Calculated properties

1. gaseous InCl3(PMe3), name: trichloro(trimethylphosphine)indium: binary-encounter-Bethe (BEB) theory on Hartree-Fock orbitals with an ωB97M-V threshold (remark: not checked against measurements) peak total electron-impact ionisation cross-section 24.0 Å², electron ionization (EI) cross-section peak energy 73 eV
2. gallium zinc oxide (amorphous, 5 Ga per 1 Zn), metal with a share of the trapped electrons at an O vacancy (charge 0): LAK ΔSCF on r2SCAN geometries (remark: not checked against measurements; a learned potential made the glass) average Ga 2p binding energy shift for 14 sites occupied by Ga, with respect to the Ga average in the defect-free film -0.28 eV, Ga 2p binding energy minus its mean value in the defect-free film (minimum over 14 Ga sites) -0.69 eV, highest gallium 2p binding-energy shift among the 14 sites occupied by gallium, with that element's mean in the defect-free film taken as zero 0.30 eV, 1-sigma scatter of the Ga 2p core-electron binding energy shift (ΔCEBE) across 14 sites where the atom concerned is gallium 0.29 eV, average Ga 2p chemical shift for gallium bonded to 3 O (11 sites, relative to the mean gallium binding energy in the defect-free film) -0.35 eV, average Ga 2p chemical shift for gallium bonded to 4 O (3 sites, relative to the mean gallium binding energy in the defect-free film) -0.02 eV
3. rocksalt-structured Al0.83Sc0.17N with substitutional Ga at a cation fraction of 16.7%, stress-free, one quasi-random Al32Sc8Ga8N48 cell: r2SCAN+rVV10 effective CN of N 5.9, mean bond length around N 2.070 Å
4. InGaZnO4 (space group P2/m), Li on Zn's site, Ga and Zn ordered in rows, charge 0, spin 1/2, about C1 symmetry, nucleus: O with 2 Ga at 1.86 to 2.12 Å and 2 Zn at 2.03 to 2.04 Å, 2.64 Å from the atom with the most spin: HSE06 p-orbital spin population in the atom's PAW sphere 0.047 electrons